Calculated properties

| Formula | Space group | Theory | Result |
|---|---|---|---|
| MgTaF6 | P-1 | r²SCAN | elastic constant (C24) 22.5 GPa; elastic constant (C25) -1.3 GPa; elastic constant (C26) -1.7 GPa; elastic constant (C34) 2.4 GPa; elastic constant (C35) -11.8 GPa; elastic constant (C36) 4.2 GPa |
| LaCu5 | F-43m | r²SCAN | elastic constant (C11) 146 GPa; elastic constant (C12) 86.5 GPa; elastic constant (C44) 24.0 GPa |
| Ba9La2S12 | C2/m | r2SCAN+rVV10 | elastic constant (C44) 32.8 GPa; elastic constant (C55) 32.8 GPa; elastic constant (C66) 23.9 GPa; elastic constant (C15) 10.1 GPa; elastic constant (C25) -10.0 GPa; elastic constant (C35) 0.0 GPa |
| C6H6IKO4S | P21/c | r2SCAN+rVV10 | elastic constant (C46) 1.4 GPa |
| LiO2 (lithium superoxide) | Pbca | r²SCAN | elastic constant (C44) 10.5 GPa; elastic constant (C55) 11.0 GPa; elastic constant (C66) 47.4 GPa |
| pyroxene CaMnGe2O6 | - | r2SCAN+U | elastic constant (C44) 52.6 GPa; elastic constant (C55) 34.7 GPa; elastic constant (C66) 53.4 GPa; elastic constant (C15) 17.5 GPa; elastic constant (C25) 3.3 GPa; elastic constant (C35) 17.6 GPa |
| Ba2LaCu2CoO7 | Pmmm | r2SCAN+U | elastic constant (C44) 55.7 GPa; elastic constant (C55) 43.6 GPa; elastic constant (C66) 85.9 GPa |
| La2RhAu | Amm2 | r²SCAN | elastic constant (C11) 88.9 GPa; elastic constant (C12) 59.6 GPa; elastic constant (C13) 69.0 GPa; elastic constant (C22) 92.0 GPa; elastic constant (C23) 52.1 GPa; elastic constant (C33) 109 GPa |